Calculated properties

| compound | symmetry | case | method | remark | result |
|---|---|---|---|---|---|
| interstitial H in the subsurface of Si/Ti-terminated Ti<sub>5</sub>Si<sub>3</sub>(0001) | - | the most weakly bound atom of an adsorbed layer of 10.4 H atoms/nm² (5 per cell), with the others left on the surface, most stable site 2.15 to 4.3 Å deep | rev-vdW-DF2 | - | H vibrational frequency (lowest of three modes, frozen lattice) 672 1/cm; middle of the three vibrational frequencies of H (host atoms fixed) 690 1/cm; highest of three vibrational eigenfrequencies with only the H atom free to move 713 1/cm |
| amorphous Ga2O3 | - | O atom (bonded to 3 Ga; 3.69 Å from the defect) at interstitial H (charge -1; as a hydroxyl; nearest metals Ga at 2.5 Å, Ga at 2.5 Å, Ga at 2.7 Å, Ga at 2.9 Å and Ga at 3.1 Å) | r2SCAN meta-GGA | such values missed their lab check; a learned potential made the glass; metals trap two of the electrons | ¹⁷O quadrupolar coupling constant C_Q 5.63 MHz; quadrupolar asymmetry parameter η<sub>Q</sub> 0.32 |
| 2H-MoTe<sub>2</sub> (P63/mmc) doped on the Te site to Br/(Br + Te) = 6.25% (1.6×10²¹ cm⁻³) | - | bulk layered crystal, periodic array of neutral dopants, at the undoped r2SCAN+rVV10 lattice, site symmetry m, no spin-orbit coupling | TASK on r2SCAN+rVV10 geometries | not checked against measurements; another form is close in energy, and other methods may prefer it; one dopant per cell can't show mixed charge states | number of mobile carriers per dopant in the bands of the host 0.00 |
| amorphous InGaZn<sub>4</sub>O<sub>7</sub> capped with amorphous HfO<sub>2</sub> | - | In atom (bonded to 5 O at 2.09 to 2.33 Å; 3.8 Å from the defect's centre; 4.1 Å into the amorphous InGaZn4O7 from the interface) at a Zn vacancy with added H (charge +2; spin moment 1 μB; 2.5 Å into the amorphous InGaZn4O7 from the interface) in a stack | HSE06 ΔSCF | atoms' shifts narrowly missed their lab check; one small model of the interface; the mean of any spin-split line; includes a wider rearrangement of the stack; atoms move off their sites; the passivant doesn't stay bonded at the defect | In 3d core-level shift with respect to the mean binding energy in the interior of a-InGaZn<sub>4</sub>O<sub>7</sub> without the defect -0.07 eV |
| amorphous Ga-Zn oxide (Ga:Zn = 1:1) | - | Ga atom (bonded to 4 O; 3.45 Å from the defect) at an O vacancy holding one H (charge +1; as H on metal; the missing O was bonded to 1 Ga and 2 Zn; nearest metals Zn at 1.6 Å, Zn at 1.9 Å, Ga at 2.8 Å, Ga at 3.2 Å and Ga at 3.4 Å) | r2SCAN meta-GGA | not checked against measurements; a learned potential made the glass; includes a lasting rearrangement of the glass; without the cell's charged background, about 0.2 eV higher per unit of positive charge; with the core hole its sign may differ | initial-state Ga 1s core-level binding energy shift relative to the Ga average in the defect-free film -0.07 eV; change in the atom's initial-state Ga 1s binding energy on introducing the defect -0.09 eV |
| scandium trialuminide | Pm-3m | O–vacancy complex (O<sub>i</sub>–Va<sub>Sc</sub>) | DFT (PBEsol) | not checked against measurements | formation energy relative to the most stable O site in the extreme Al-rich limit, where a native defect has zero formation energy 0.00 eV; formation energy relative to the most stable O site in the extreme Sc-rich limit, where a native defect has zero formation energy 2.34 eV; defect formation energy relative to the lowest-energy O site, with chemical potentials halfway between their extremes 1.08 eV |
| N on O's site with added F near the interface of amorphous SiO2 on amorphous InGaZnO4 | - | 3.0 Å into the amorphous InGaZnO4 from interface 1 | r2SCAN meta-GGA | one site in one model; a metastable level in HSE06; the glass itself may hold the carrier; its depth differs with its charge; the same calculation in HSE06 missed its lab check | (-1/-2) charge transition level above the VBM of amorphous InGaZnO<sub>4</sub> 1.17 eV |
| amorphous In-Zn oxide (In:Zn = 1:1) | - | Zn atom (neighbours O at 1.91, 1.96 and 2.07 Å; H at 1.60 Å; nearest metal Zn at 2.82 Å; 1.6 Å from the defect) at an O vacancy with one H 2.3 Å away (charge -1; as H on metal; the missing O was bonded to 1 In and 3 Zn; the metals nearest to the vacant site are In at 1.5 Å, Zn at 1.7 Å, Zn at 1.9 Å, Zn at 2.4 Å and Zn at 3.4 Å) | LAK on r2SCAN geometries | such values missed their lab check; a learned potential made the glass; it may ionize in a larger cell; metals trap two of the electrons, and in HSE06 such forms are almost never as stable as charge +1; the sign means little, as η is near 1 | ⁶⁷Zn quadrupolar coupling constant C_Q 23.3 MHz; quadrupolar asymmetry parameter η<sub>Q</sub> 0.91 |
| amorphous In-Ga oxide (In:Ga = 1:1) | - | In atom (with a share of the trapped electrons; neighbours O at 2.02, 2.09 and 2.23 Å; nearest metal Ga at 2.69 Å; 1.57 Å from the defect) at an O vacancy holding one H (charge -1; as H on metal; the missing O was bonded to 3 In and 1 Ga; nearest metals In at 1.6 Å, Ga at 1.7 Å, In at 2.4 Å, In at 2.4 Å and Ga at 3.6 Å) | r2SCAN meta-GGA | such values missed their lab check, which had only other elements; a learned potential made the glass; metals trap two of the electrons, and in HSE06 such forms are almost never as stable as charge +1 | ¹¹⁵In quadrupolar coupling constant C_Q 373 MHz; quadrupolar asymmetry parameter η<sub>Q</sub> 0.77 |
| dinickel silicide | Pnma | K diffusion by exchange with a vacancy, on Ni's site, paired with a vacancy of Ni, axes b < a < c, rich limits set by the pure elements or spontaneous vacancies, ignoring other compounds | PBEsol on r2SCAN geometries | the same calculation in r2SCAN missed its lab check; an upper bound; diffusion in real samples may be far faster | activation energy of diffusion with equilibrium vacancies, Ni-rich 2.33 eV; activation energy of diffusion with equilibrium vacancies, Si-rich 1.40 eV |
| amorphous-phase MgSiO<sub>3</sub> | - | reaction Si-O + HBr → Si-Br + H-O of one molecule with one Si-O bond, mean over 3 typical bonds | r2SCAN on r2SCAN+rVV10 geometries | the same calculation in r2SCAN+rVV10 missed its lab check on reaction energies; a learned potential made the glass; the search is unsure in glasses with a metal; many such bonds gave no path; at some sites the attacked bond doesn't fully break; at some sites it includes a lasting rearrangement of the glass | energy change on reaction, starting from the free gas and the gas-free glass (negative when favoured) 1.76 eV |
| Zn2SnO4 (P4122) with H on 3.12% of the O sites (1.5×10²¹ cm⁻³) | - | periodic array of neutral dopants, site beside 3 Zn and 1 Sn, at the undoped r2SCAN lattice, site symmetry 1 | r2SCAN meta-GGA | not checked against measurements | shift of the Fermi level relative to the conduction band edge due to spin-orbit coupling (rigid-band undoped host, same electron count) 0.000 eV |
| polar orthorhombic (Pca21) Hf0.5Zr0.5O2 with Al on 6.25% of the cation sites and Cl on 3.12% of the anion sites | - | stress-free, one quasi-random Hf15Zr15Al2O62Cl2 cell | r2SCAN+rVV10 | not checked against measurements; uncertain, as one strain is very soft | bulk modulus (Voigt–Reuss–Hill average) 183 GPa; shear modulus (Voigt–Reuss–Hill average) 98 GPa |
| pristine (0001) face of the α polymorph of Al<sub>2</sub>O<sub>3</sub> | - | ordered monolayer of the phosphonic acid C6H2F5O3P (R-PO(OH)2 → RPO3H* + H*, R = pentafluorophenyl, H* on a surface anion), 2.56 molecules per nm², 1 per cell | r2SCAN+rVV10 on rev-vdW-DF2 geometries | not checked against measurements; protons moved, so the layer isn't quite the equation's product; includes a rearrangement of the surface | grafting energy per molecule from the vapour onto the ungrafted surface (favourable when negative) -5.00 eV |
| ruthenium | P6<sub>3</sub>/mmc | cleavage along a (0001) plane doped with As at Ru sites, 3.95 As per nm² or 1 per 4 primitive cells of the plane, neutral cell, cut between atomic planes 2.13 Å apart | r2SCAN meta-GGA | not checked against measurements; r2SCAN probably overstates the clean faces' magnetism | ideal work of separation to form two relaxed surfaces 4.45 J/m2 |
| c-silicon | - | Al–Ga complex (Al<sub>Si</sub>–Ga<sub>Si</sub>), net spin 1 μB at charge -1 and 0 μB at charge -2 | DD-r2SCAN + one-dimensional multiphonon theory with HSE06 coupling | the pair isn't bound at some charges; from an extrapolated curve; other routes probably dominate; such values missed their lab check badly, and real capture can be far faster | direct non-radiative multiphonon capture cross-section for holes at 300 K, defect initially in charge state -2 5.8e-24 cm² |